Simulation summary

U-Fe-Sn compound U₂Fe₂Sn (P4/mbm), (100) facet, 10.8 Å slab by HSE06 => work function 3.4 eV
Sc-In-Al compound Sc₅In₂Al (I4/mmm), (100) facet, 4.5 Å slab by PBEsol => work function 3.3 eV
U₂O₂Te(101) slab (I4/mmm), 7.4 Å slab by vdW-DF2 (remark: doubtful) => work function 2.9 eV
Ti₃GeC(110) slab (Cmcm), 9.1 Å slab by HSEsol => work function 3.5 eV
La5RuTe4, (001) film, about 10 Å thick (on the ordered crystal's own axes), with Ir for the outermost Ru by PBEsol => work function 3.2 eV
titanium tungsten boride (TiWB₂) (Pmc2₁), (010) facet, 4.5 Å slab by BLYP => work function 4.1 eV
LuCuSi (P63/mmc), (11-20) surface, 8.1 Å film by N12 => work function 3.6 eV
L10 VRh(110) slab, 21.0 Å slab by HISS => work function 4.6 eV